Calculated properties

RPBE//r²SCAN+rVV10 run on otherwise H-covered Si(110), reaction SiH2Cl2(g) → SiH2Cl* + Cl* (dissociative adsorption) at two top atoms that face each other across a trough (bare Si and bare Si), 1.25 nm² cell (remark: not checked against measurements) finished: E_ads before reaction (negative = bound) = 0.16 eV, reaction energy with the separated reactants as the zero of energy, to the product = -1.53 eV
r²SCAN run on ScN (scandium nitride) [Fm-3m, no. 225], under uniaxial tension along [110], all other stress components relaxed (remark: past the first instability in r2SCAN) finished: shortest Sc–N bond length at peak stress among bonds present in the unstrained crystal = 2.1 angstrom, d_max(Sc–N) at peak stress over pairs that are neighbors at zero strain = 2.63 angstrom
r²SCAN run on amorphous Ga-Zn oxide (Ga:Zn = 5:1), 20 non-hydroxyl O atoms (those within 4 Å of the defect) at an O vacancy holding two H (charge +2; as one H on metal and a hydroxyl; the missing O was bonded to 3 Ga; nearest metals Ga at 1.8 Å, Ga at 1.8 Å, Ga at 2.5 Å, Ga at 3.3 Å and Ga at 3.4 Å) (remark: not checked against measurements; a learned potential made the glass; without the cell's charged background, about 0.2 eV higher per unit of positive charge) finished: average initial-state O 1s core-level binding energy shift relative to the same atoms in the defect-free structure = 0.26 eV
LDA run on an α-In2Se3-type monolayer of In2SeTe2 (Se-In-Te-In-Te from the bottom), the polar form is the one with its fourfold metal below, in a form with sixfold metals and the middle anion centred (AbCaB), on its own relaxed lattice (remark: not checked against measurements; rough, as the gap is nearly or fully closed; the gap closes away from the polar form, so it's sensitive to the k-mesh) finished: energy relative to the polar phase = -59.92 meV per 5-atom cell
r²SCAN run on CaO (quicklime) [Fm-3m, no. 225], under uniaxial tension along [110], all other stress components relaxed (remark: past the first instability in r2SCAN) finished: true stress at 32.5% tensile strain = 25.1 GPa, true stress at 35% tensile strain = 24.8 GPa, true stress at 37.5% tensile strain = 24.3 GPa
HSE06 ΔSCF on r²SCAN geometries run on amorphous indium-gallium oxide (3:1 In:Ga), In atom (neighbours O at 2.07, 2.12, 2.17, 2.28, 2.29 and 2.39 Å; nearest metal In at 3.20 Å), defect-free, melt-quenched sample 8 (remark: not checked against measurements; a learned potential made the glass) finished: indium 3d core-level binding energy minus its mean value in the film without defects = -0.22 eV
r²SCAN+rVV10 run on polar orthorhombic (Pca21) ZrO2 with Ca on 6.25% of the cation sites and Ta on 12.5% of the cation sites, stress-free, one quasi-random Zr26Ta4Ca2O64 cell finished: ρ = 6.434 g cm⁻³, effective polar-mode frequency = 288 1/cm
r²SCAN+rVV10 run on Ge(111) with a monolayer of H (one on each outermost Ge atom), etch step (*Ge)SiH2Cl + HCl(g) → *GeH + SiH2Cl2(g) (HCl breaking the last Si-Ge back bond), simulation cell of 1.25 nm² (remark: not checked against measurements) finished: adsorption energy E_ads before reaction (negative = exothermic) = -0.21 eV, reaction energy from separated reactants to separated products = -0.51 eV, energy change on forming the adsorbed products from the separated reactants = -0.73 eV, desorption energy E_des of the volatile product = 0.22 eV
r²SCAN+rVV10//rev-vdW-DF2 run on CH3C(O)2CHC(O)O adsorbed on Rh(100) (remark: the same calculation in rev-vdW-DF2 missed its lab check) finished: formation energy relative to CH4(g), H2O(g) and H2(g) = 4.69 eV
PBEsol run on BaTiO3 (perovskite, 8 f.u. cell, 6 Ca in place of Ba, 6 Hf in place of Ti), single SQS, fully relaxed, space group Cc, pseudocubic a ≤ b ≤ c (remark: not checked against measurements) finished: lattice parameter along the a axis = 3.984 angstrom, unit-cell edge length b = 3.984 angstrom, c lattice parameter = 4.011 angstrom, volume per formula unit = 63.66 Å3
rev-vdW-DF2 run on H-transfer step from adsorbed SiH2Br2 to the W(110) surface, SiH2Br2* → SiHBr2* + H* (remark: not checked against measurements) finished: ΔrE for separately adsorbed species = -0.31 eV
detailed balance with unit sticking on RPBE//rev-vdW-DF2 run on F atom adsorbed on the Al-terminated Ni2Al3(10-11) surface (remark: the same calculation in rev-vdW-DF2 missed its lab check on binding energies) finished: log10 of the desorption rate constant in s⁻¹ at 200 °C = -44.1, log10 of the desorption rate constant in s⁻¹ at 300 °C = -33.8, log10 of the desorption rate constant in s⁻¹ at 400 °C = -26.6